First-principles data

barium iridium phosphide BaIr2P2 (space group I4/mmm, #139), point defect Ca_Ba, 1 out of 5 by GGA-PBEsol => substitution energy 0.7 eV